Calculated properties

| compound | case | method | remark | total adsorption energy of the two co-adsorbed reactants (negative for exothermic adsorption) [eV] | reaction energy from separated reactants to separated products [eV] | reaction energy from separated reactants to separated products at the most favorable site found [eV] | energy of reaction from infinitely separated reactants to surface-bound products prior to desorption [eV] | product desorption energy (total for both gas molecules) [eV] |
|---|---|---|---|---|---|---|---|---|
| α-cristobalite SiO₂(101) at a single-silanol coverage of 4.9 groups/nm² | etch step (*O)3Si(SH) + HF(g) + H2O(g) → (*O)3SiF + H2O(g) + H2S(g) (HF replacing SH, with H2O as the proton's relay), in-plane cell area of 1.63 nm² | RPBE//r2SCAN+rVV10 | not checked against measurements | -0.81 | -0.94 | -0.95 | -1.28 | 0.34 |